First-principles data

compound	symmetry	measured	theory	shear modulus of elasticity [GPa]	tensile modulus [GPa]
FeGa2AlO6	P-6m2	-	r2SCAN+U	87	229
HfZr3Pd	I4mm	-	DFT (r2SCAN)	43	114
LiBe4P3	Cmcm	-	DFT (r2SCAN)	48	121
LaTaTcO6	C2/m	-	DFT (r2SCAN)	76	201
BeSi(AsO4)2	P-4	-	DFT (r2SCAN)	28	65
Ir3Te	P4/nmm	-	DFT (r2SCAN)	46	110
HfNb2MoS2	P4mm	-	MS2	59	140
Ru2WO6	P42/mnm	-	r2SCAN+U	97	260
Li4PbO4	Cmcm	-	DFT (r2SCAN)	41	104
GaV2O5	C2/c	-	r2SCAN+U	73	189
cubic CdSe	F-43m	CdSe (F-43m): Young's modulus 53 GPa (film, on GaSb (211)B substrate, nanoindentation); CdSe (P63mc): shear modulus 15.3 GPa	r2SCAN+rVV10	14	40
Pd2GaAs	Pmn21	-	DFT (r2SCAN)	47	126